First-principles data

Sn8Si7C [R3m], at 4 GPa / r²SCAN / a-axis lattice constant 4.089 Å / c 80.99 Å / density ρ 4.921 g/cm³ / mean distance to the closest neighbouring atom 2.438 Å / minimum first-shell coordination distance d$_{min}$ of Si 2.305 Å / maximum first-shell bond length around silicon 2.581 Å